Calculations on interstitial Ni in NiAl (Pm-3m) (Ni-Ni dumbbell on Ni's site, oriented about ⟨101⟩) with PBEsol + dilute-defect thermodynamics with r2SCAN vibrations (remark: not checked against measurements) yield a base-10 logarithm of the equilibrium number of defects per lattice site at 400 °C in the stoichiometric compound of -25.5, a lg cd at thermal equilibrium, 400 °C, +0.2 at.% Al off stoichiometry, cd per lattice site of -28.4 and a lg cd at thermal equilibrium, 400 °C, +0.2 at.% Ni off stoichiometry, cd per lattice site of -24.0. With r2SCAN + dilute-defect thermodynamics with r2SCAN vibrations, we obtain for Al(Hf) in Al3Hf (I4/mmm, No. 139) (TiAl3 prototype, Pearson symbol tI8) (remark: not checked against measurements) a base-10 logarithm of the equilibrium number of defects per lattice site at 400 °C in the stoichiometric compound of -15.8, a lg cd at thermal equilibrium, 400 °C, +0.2 at.% Al off stoichiometry, cd per lattice site of -2.7 and a lg cd at thermal equilibrium, 400 °C, +0.2 at.% Hf off stoichiometry, cd per lattice site of -21.1. With r2SCAN + dilute-defect thermodynamics with r2SCAN vibrations, we obtain for W(i) in W5Si3 (I4/mcm, No. 140) (non-split, open-site interstitial, lowest E_f of those found) (remark: not checked against measurements) a base-10 logarithm of the equilibrium number of defects per lattice site at 400 °C in the stoichiometric compound of -41.1, a lg cd at thermal equilibrium, 400 °C, +0.2 at.% Si off stoichiometry, cd per lattice site of -43.4 and a lg cd at thermal equilibrium, 400 °C, +0.2 at.% W off stoichiometry, cd per lattice site of -40.2. With RPBE + dilute-defect thermodynamics with r2SCAN vibrations, we obtain for interstitial Ti in TiSi (Pnma) (Ti-Ti dumbbell on Ti's site, lowest such form found) (remark: not checked against measurements) a base-10 logarithm of the equilibrium number of defects per lattice site at 400 °C in the stoichiometric compound of -39.9, a lg cd at thermal equilibrium, 400 °C, +0.2 at.% Si off stoichiometry, cd per lattice site of -49.4 and a lg cd at thermal equilibrium, 400 °C, +0.2 at.% Ti off stoichiometry, cd per lattice site of -30.2.